Computed values

| Compound | Theory | Remark | d_min(Ti–Si), adsorbate Ti to surface Si [Å] | Shortest Ti(adsorbate)–Ti(surface) bond length [Å] | d_min(C–Si), adsorbate C to surface Si [Å] | d_min(C–Ti), adsorbate C to surface Ti [Å] | d_min(Cl–Ti), adsorbate Cl to surface Ti [Å] | Intramolecular Ti–C bond length of the adsorbed species [Å] |
|---|---|---|---|---|---|---|---|---|
| Ti(cyclo[CCHCHCHCH])Cl3 adsorbed on Si/Ti-terminated C54-TiSi2(131) (axes a < b < c) | rev-vdW-DF2 | an adsorbate's ring lies on the surface, and has nearly left its metal; close to its periodic image, so may depend on the cell's size; some starts fell apart, so it may be short-lived | 2.50 | 3.23 | 1.98 | 2.29 | 2.40 | 2.37 |